First-principles data

## Zr2SeTe3 [P-3m1]
rVV10 results
elastic constant C33: 40.68 GPa
elastic constant C44: 13.24 GPa
Poisson's ratio (Hill average): 0.236

## Ti3CN2 [P4/nmm]
PBEsol results
elastic constant C33: 606.9 GPa
elastic constant C44: 184.4 GPa
Poisson's ratio (Hill average): 0.214
longitudinal speed of sound in a polycrystal: 10.26 km/s
transverse speed of sound in a polycrystal: 6.189 km/s
elastic Debye temperature: 962.4 K

## Cs2NbCl4Br2 [I4/mmm]
vdW-DF-cx results
elastic constant C33: 28.00 GPa
elastic constant C44: 14.05 GPa
Poisson's ratio (Hill average): 0.260
longitudinal speed of sound in a polycrystal: 2.866 km/s
transverse speed of sound in a polycrystal: 1.633 km/s
elastic Debye temperature: 174.8 K

## Ga8N3As4Sb [P3m1]
PBEsol results
elastic constant C33: 180.5 GPa
elastic constant C44: 34.75 GPa
Poisson's ratio (Hill average): 0.308

## Cs2TaBr4I2 [I4/mmm]
PBEsol results
elastic constant C33: 16.79 GPa
elastic constant C44: 8.32 GPa
Poisson's ratio (Hill average): 0.263
longitudinal speed of sound in a polycrystal: 1.982 km/s
transverse speed of sound in a polycrystal: 1.123 km/s
elastic Debye temperature: 112.4 K

## Sc2BiO2 [I4/mmm]
PBEsol results
elastic constant C33: 130.6 GPa
elastic constant C44: 20.19 GPa
Poisson's ratio (Hill average): 0.305
longitudinal speed of sound in a polycrystal: 4.532 km/s
transverse speed of sound in a polycrystal: 2.399 km/s
elastic Debye temperature: 312.1 K

## RhAl3 [P63/mmc]
PBEsol results
elastic constant C33: 312.9 GPa
elastic constant C44: 52.83 GPa
Poisson's ratio (Hill average): 0.328
longitudinal speed of sound in a polycrystal: 6.591 km/s
transverse speed of sound in a polycrystal: 3.337 km/s
elastic Debye temperature: 450.4 K

## Pt8In [I4/mmm]
PBEsol results
elastic constant C33: 329.5 GPa
elastic constant C44: 93.49 GPa
Poisson's ratio (Hill average): 0.370
longitudinal speed of sound in a polycrystal: 4.234 km/s
transverse speed of sound in a polycrystal: 1.925 km/s
elastic Debye temperature: 259.6 K

## InGa2N2As [P3m1]
PBEsol results
elastic constant C33: 215.0 GPa
elastic constant C44: 34.95 GPa
Poisson's ratio (Hill average): 0.338
Vickers hardness (empirical estimate): 5.986 GPa
longitudinal speed of sound in a polycrystal: 5.142 km/s
transverse speed of sound in a polycrystal: 2.545 km/s

## Ca4MgIn3 [R-3m]
r2SCAN results
elastic constant C33: 87.73 GPa
elastic constant C44: 19.56 GPa
Poisson's ratio (Hill average): 0.234
longitudinal speed of sound in a polycrystal: 4.141 km/s
transverse speed of sound in a polycrystal: 2.441 km/s
elastic Debye temperature: 262.9 K

## Ru5Pt4 [I4/mmm]
PBEsol results
elastic constant C33: 512.2 GPa
elastic constant C44: 211.8 GPa
Poisson's ratio (Hill average): 0.261
longitudinal speed of sound in a polycrystal: 5.742 km/s
transverse speed of sound in a polycrystal: 3.264 km/s
elastic Debye temperature: 447.8 K

## CaRuSn [P4/nmm]
PBEsol results
elastic constant C33: 87.98 GPa
elastic constant C44: 18.26 GPa
Poisson's ratio (Hill average): 0.282
longitudinal speed of sound in a polycrystal: 4.016 km/s
transverse speed of sound in a polycrystal: 2.213 km/s
elastic Debye temperature: 257.7 K

## V2Mo2Al3 [R-3m]
PBEsol results
elastic constant C33: 298.8 GPa
elastic constant C44: 62.56 GPa
Poisson's ratio (Hill average): 0.351
longitudinal speed of sound in a polycrystal: 6.487 km/s
transverse speed of sound in a polycrystal: 3.110 km/s
elastic Debye temperature: 429.5 K

## Ir5InAl4 [P4/mmm]
PBEsol results
elastic constant C33: 333.2 GPa
elastic constant C44: 105.5 GPa
Poisson's ratio (Hill average): 0.297
longitudinal speed of sound in a polycrystal: 5.176 km/s
transverse speed of sound in a polycrystal: 2.780 km/s
elastic Debye temperature: 383.2 K

## HfZrPtAu [P4mm]
r2SCAN results
elastic constant C33: 218.8 GPa
elastic constant C44: 77.78 GPa
energy of mixing from HfZrAu2 and HfZrPt2 in the P4mm structure: 13.33 meV/atom
Poisson's ratio (Hill average): 0.316
longitudinal speed of sound in a polycrystal: 4.045 km/s
transverse speed of sound in a polycrystal: 2.096 km/s

## YGeS [P4/nmm]
PBEsol results
elastic constant C33: 154.9 GPa
elastic constant C44: 38.64 GPa
Poisson's ratio (Hill average): 0.236
longitudinal speed of sound in a polycrystal: 5.542 km/s
transverse speed of sound in a polycrystal: 3.256 km/s
elastic Debye temperature: 394.6 K

## IrIn2 [I4/mcm]
PBEsol results
elastic constant C33: 191.7 GPa
elastic constant C44: 47.55 GPa
Poisson's ratio (Hill average): 0.327
longitudinal speed of sound in a polycrystal: 3.834 km/s
transverse speed of sound in a polycrystal: 1.944 km/s
elastic Debye temperature: 240.5 K

## Ti2NbRu3 [P4/mmm]
PBEsol results
elastic constant C33: 383.9 GPa
elastic constant C44: 90.87 GPa
Poisson's ratio (Hill average): 0.318
longitudinal speed of sound in a polycrystal: 6.338 km/s
transverse speed of sound in a polycrystal: 3.274 km/s
elastic Debye temperature: 447.0 K

## Zr6RuSi2 [P-62m]
HSE06 results
elastic constant C33: 163.2 GPa
elastic constant C44: 70.37 GPa
Poisson's ratio (Hill average): 0.307
longitudinal speed of sound in a polycrystal: 5.594 km/s
transverse speed of sound in a polycrystal: 2.954 km/s
elastic Debye temperature: 365.1 K

## CaPt3PdB [P6/mmm]
PBEsol results
elastic constant C33: 312.1 GPa
elastic constant C44: 51.00 GPa
Poisson's ratio (Hill average): 0.337

## Rb2NaHgF6 [I4/m]
PBEsol results
elastic constant C33: 48.14 GPa
elastic constant C44: 9.02 GPa
Poisson's ratio (Hill average): 0.399
longitudinal speed of sound in a polycrystal: 3.117 km/s
transverse speed of sound in a polycrystal: 1.277 km/s
elastic Debye temperature: 167.4 K

## YSc2GaC [P4/mmm]
HSE06 results
elastic constant C33: 231.4 GPa
elastic constant C44: 75.05 GPa
Poisson's ratio (Hill average): 0.163
longitudinal speed of sound in a polycrystal: 6.967 km/s
transverse speed of sound in a polycrystal: 4.423 km/s
elastic Debye temperature: 538.1 K

## BaPt2Cu3 [P6/mmm]
HSE06 results
elastic constant C33: 197.5 GPa
elastic constant C44: 51.69 GPa
Poisson's ratio (Hill average): 0.316
longitudinal speed of sound in a polycrystal: 3.745 km/s
transverse speed of sound in a polycrystal: 1.944 km/s
elastic Debye temperature: 246.5 K

## TiAg2Al9 [P4/mmm]
PBEsol results
elastic constant C33: 171.2 GPa
elastic constant C44: 33.81 GPa
Poisson's ratio (Hill average): 0.300

## Ni3AgAl2 [P4/mmm]
r2SCAN results
elastic constant C33: 192.8 GPa
elastic constant C44: 109.0 GPa
Poisson's ratio (Hill average): 0.315
longitudinal speed of sound in a polycrystal: 5.796 km/s
transverse speed of sound in a polycrystal: 3.012 km/s
elastic Debye temperature: 433.6 K

## ScZr4N4 [I4/m]
PBEsol results
elastic constant C33: 463.9 GPa
elastic constant C44: 117.2 GPa
Poisson's ratio (Hill average): 0.239
longitudinal speed of sound in a polycrystal: 7.651 km/s
transverse speed of sound in a polycrystal: 4.479 km/s
elastic Debye temperature: 627.3 K

## Rb2ZrCl4Br2 [I4/m]
PBEsol results
elastic constant C33: 15.32 GPa
elastic constant C44: 5.02 GPa
Poisson's ratio (Hill average): 0.296
longitudinal speed of sound in a polycrystal: 2.235 km/s
transverse speed of sound in a polycrystal: 1.204 km/s
elastic Debye temperature: 128.1 K

## LaIrSbO [P4/nmm]
PBEsol results
elastic constant C33: 93.01 GPa
elastic constant C44: 53.86 GPa
Poisson's ratio (Hill average): 0.274
longitudinal speed of sound in a polycrystal: 4.050 km/s
transverse speed of sound in a polycrystal: 2.260 km/s
elastic Debye temperature: 278.9 K

## Hf2WSi2 [P4/mbm]
PBEsol results
elastic constant C33: 276.5 GPa
elastic constant C44: 152.3 GPa
Poisson's ratio (Hill average): 0.229
longitudinal speed of sound in a polycrystal: 5.446 km/s
transverse speed of sound in a polycrystal: 3.227 km/s
elastic Debye temperature: 420.0 K

## PdPtGe [P4/nmm]
r2SCAN results
elastic constant C33: 310.9 GPa
elastic constant C44: 22.99 GPa
Poisson's ratio (Hill average): 0.387

## SrPdAgSi2 [I-4m2]
PBEsol results
elastic constant C33: 163.0 GPa
elastic constant C44: 55.89 GPa
Poisson's ratio (Hill average): 0.293
longitudinal speed of sound in a polycrystal: 5.035 km/s
transverse speed of sound in a polycrystal: 2.726 km/s
elastic Debye temperature: 341.2 K

## LiMgH3 [R-3]
PBEsol results
elastic constant C33: 68.08 GPa
elastic constant C44: 25.82 GPa
Poisson's ratio (Hill average): 0.199
longitudinal speed of sound in a polycrystal: 7.934 km/s
transverse speed of sound in a polycrystal: 4.862 km/s
elastic Debye temperature: 757.8 K